W(110)/a-HfO₂/W(110) stack with 6.2 extra O atoms per nm², W atom (bonded to 14 W at 2.73 to 3.21 Å; 4.5 Å into the electrode from the electrode's outer plane) in a stack; r2SCAN ΔSCF (remark: atoms' shifts narrowly missed their lab check; one small model of the interface; the stack has a lower, rebuilt form); Fermi-level-referenced W 4f7/2 binding energy (calibrated with one measured line) 31.07 eV; W 4f core-level shift relative to the mean binding energy inside the electrode -0.01 eV
a-InGaZnO₄ (cooling rate 3 K/ps), O atom (bonded to 3 In at 2.05 to 2.34 Å), pristine structure from quench run 4; r2SCAN with semicore states (remark: such values missed their lab check; a learned potential made the glass); ¹⁷O quadrupolar coupling constant C_Q 3.51 MHz
O-vacancy defect in a-In-Ga-Zn-O of metal composition In:Ga:Zn = 4:2:3 (atomic), sample #5, 168 atoms; HSE06 (relaxed in HSE06) (remark: a learned potential made the glass; not checked against measurements; the RPA puts such levels lower in energy); +2/0 transition level depth below the conduction band edge, from the global-minimum site of each charge state -0.25 eV
beta-trisilicon tetranitride, C–H complex (C_Si–Hᵢ), M_tot = 0 μ_B at q = -1, M_tot = 1 μ_B at q = -2; r²SCAN (remark: it has rearranged away from the named sites; one charge is never the lowest (negative U)); mass-weighted structural difference ΔQ = (Σ m_i ΔR_i²)^½ between charge states -1 and -2 3.47 amu^½ Å; largest shift in atomic position between the relaxed -1 and -2 charge states 0.64 Å
NH3 adsorbed on Ge(111), with one Cl on each top Ge atom, coverage 0.80 per nm², intact; HSE06-D3//r2SCAN+rVV10 (remark: not checked against measurements); E_ads (negative for stable adsorption) -0.13 eV
OH-terminated amorphous SiO₂ (4.1 OH nm⁻²), reaction O-H* + Ru(tmm)(CO)3 → O-Ru(CO)3(tmm·H)* (Ru(tmm)(CO)3 = tricarbonyl(trimethylenemethane)ruthenium) at a full inhibitor layer of tris(dimethylamino)(methyl)silane (bound by SiMe(NMe2)3 + H* → SiC5H15N2* + C2H7N; 1.4 per nm²), 1.45 nm² periodic slab, gas held at 10 Pa; transition-state theory on ωB97M-V//r2SCAN+rVV10 (remark: not checked against measurements; from a constrained structure, not a true saddle; one patch of a glass that a learned potential made; the product can fall back, so it assumes a further step that takes 1 s; the slab has a lower form; with estimated vibrations); log10 of the net rate per site in s⁻¹ at 150 °C, ignoring competing reactions -12.7; log10 of the net rate per site in s⁻¹ at 250 °C, ignoring competing reactions -11.3; log10 of the net rate per site in s⁻¹ at 350 °C, ignoring competing reactions -11.7
[Ga(NH₃)(H₂O)₅]³⁺(aq) ⇌ [Ga(NH₃)(OH)(H₂O)₄]²⁺(aq) + H⁺(aq); r2SCAN-D4/SMD//B3LYP-D4 with 12 explicit outer waters (remark: the same calculation in ωB97M-V/SMD missed its lab check; the method's mean absolute error on like measurements is 2.6 log units); acid dissociation exponent at 25 °C 1.4
α-tin(II) oxide (space group P4/nmm), W at the Sn position (W_Sn); r2SCAN+rVV10; shortest W–O bond length, q = +2 1.90 Å; W off-site displacement, q = +2 0.47 Å
the reaction TiI4(g) + 3/2 [AlI3]2(g) + 13/2 H2(g) → Al3Ti(s) + 13 HI(g); optB88-vdW//rev-vdW-DF2 (remark: this method missed its lab check, putting depositions too far uphill); reaction energy from total electronic energies 13.55 eV; thermodynamic driving force as ΔG of reaction at 200 °C, each gas at 1 bar 10.31 eV; thermodynamic driving force as ΔG of reaction at 300 °C, each gas at 1 bar 9.73 eV; thermodynamic driving force as ΔG of reaction at 400 °C, each gas at 1 bar 9.15 eV
the reaction H2* → 2 H* on Mo(110) precovered with 10.7 O per nm², 1.12 nm² cell; harmonic transition-state theory on optB88-vdW//rev-vdW-DF2 (remark: the same calculation in rev-vdW-DF2 missed its lab check on clean surfaces' barriers; the layer has a lower arrangement that the search missed); log10 of the rate constant of the forward reaction in s⁻¹ at 200 °C 11.6; log10 of the rate constant of the forward reaction in s⁻¹ at 300 °C 11.8; log10 of the rate constant of the forward reaction in s⁻¹ at 400 °C 11.9; log10 of the reactive uptake coefficient at 300 °C, excluding site blocking by the layer -1.9
gas-phase reaction Li(iPr-amd) → Li + iPr-amd, iPr-amd: N,N'-diisopropylacetamidinato; PBE0-D3(BJ) (remark: not checked against measurements); bond dissociation enthalpy at 298 K 352.6 kJ/mol; reaction entropy at 298 K and 1 bar 130 J/(mol K)
MoO₂(NH)Br₂ on β-Mo₂N(001) with both Mo and N atoms in the terminating layer; optB88-vdW//rev-vdW-DF2 (remark: the same calculation in rev-vdW-DF2 missed its lab check; some starts fell apart, so it may be short-lived); formation energy relative to Mo(s), HBr(g), NH₃(g), H₂O(g) and H₂(g) -6.06 eV
step in which adsorbed CH₃CNC and adsorbed O react to give adsorbed CH₂CNC and adsorbed OH on Ru(0001); harmonic transition-state theory on r2SCAN+rVV10//rev-vdW-DF2 (remark: the same calculation in rev-vdW-DF2 missed its lab check on barriers); log10 of the forward rate coefficient in s⁻¹ per surface site at 200 °C, for unit coverages of the reactants -1.6; log10 of the forward rate coefficient in s⁻¹ per surface site at 300 °C, for unit coverages of the reactants 0.9; log10 of the forward rate coefficient in s⁻¹ per surface site at 400 °C, for unit coverages of the reactants 2.6; log10 of the reverse rate constant in s⁻¹ at 300 °C, per site at unit coverages 5.5
Al at an Hf site in a-Hf₄₁Si₁₁N₄₈, sample mean, one value per site; r²SCAN (remark: a learned potential made the glass); Bader partial charge of aluminum 2.21 e; Bader volume of Al 5.9 Å3; local magnetic moment of Al 0.0 Bohr magnetons; shortest interatomic distance from Al 1.91 Å
first transition state in the aqueous cleavage of the Si-O bond of Si(NH2)2(OH)-OSiH3 (a cluster model of silicon oxynitride) by HF with H3O⁺, 3 further explicit waters, etchant at 1 mol/L, its parts already together, associative path; at this point: Si-F forms and 2 H transfers; B3LYP-D4/C-PCM; silicon–oxygen separation along the bond to the leaving group 1.623 Å; imaginary frequency magnitude 233 cm-1; Si-F distance (forming bond) 2.261 Å; angle between the forming bond and the leaving-group bond 82 degrees
Cl-capped silicon (100)-(2×1) surface, one Cl on each atom of the dimers, reaction Ge2H6 → GeH2(GeH3)* + H* (opening one of the surface's Si-Si bonds), 1.18 nm² periodic slab model; HSE06-D3(BJ)//r2SCAN+rVV10 (remark: r2SCAN+rVV10 missed its lab check on barriers; a lower path may exist); activation energy from the adsorbed state 2.09 eV; energy of the transition state with respect to the separated reactants 1.76 eV